Simulation summary

| Crystal | Symmetry | Functional | Result |
|---|---|---|---|
| TaNbAs2 | R-3m | WC | N(E) within ~0.2 eV of E_F 0.877 states/eV per atom; Fermi-surface average of v_F 4.845 10⁵ m/s |
| Pb3ZrTi2O9 | P-3m1 | MACE-MPA-0 (machine-learned potential) | shear modulus (VRH average) 63.58 GPa; Hill-averaged Young's modulus 162.7 GPa; c11 228.8 GPa; c12 88.99 GPa; c13 67.70 GPa; c33 204.4 GPa |